Computed values

[PBEsol] ThCr2Si2-type BaRh₂As₂, uniaxial strain ε = -1% along [001]: near-Fermi-level density of states (DOS, window half-width ≈ 0.2 eV) = 0.655 states/eV per atom, strain-induced change in total energy = 0.547 meV/atom, axial stress under uniaxial loading (tensile positive) = -0.657 GPa